Within HSE06 ΔSCF on r2SCAN+rVV10 geometries, a C atom (bonded to H, O and 2 C; one of 4 alike) of intact adsorbed Hf(OiPr)4 on OH-terminated α-cristobalite SiO2(101) bearing 4.9 single Si–OH groups per square nanometer (0.61 nm⁻² coverage) (remark: not checked against measurements; at best metastable, as a reacted form is lower) is found to have a core-level C 1s binding-energy shift (relative to C bonded to H, O and 2 C in gaseous Hf(OiPr)4) of -0.17 eV. Within r2SCAN ΔSCF on r2SCAN+rVV10 geometries, a C atom (bonded to O and Mo; one of 5 alike) of intact adsorbed Mo(CO)6 on hydroxylated monoclinic HfO2(-111) surface (2.3 terminal OH/nm², 2.3 bridging OH/nm²) (0.76 nm⁻² coverage) (remark: not checked against measurements; a bond of the surface opens) is found to have a core-level C 1s binding-energy shift (relative to C bonded to O and Mo in gaseous hexacarbonylmolybdenum) of -1.73 eV, an initial-state part of the C 1s shift (relative to C bonded to O and Mo in gaseous hexacarbonylmolybdenum) of -0.23 eV and a final-state (screening) part of the C 1s shift (relative to C bonded to O and Mo in gaseous hexacarbonylmolybdenum) of -1.50 eV.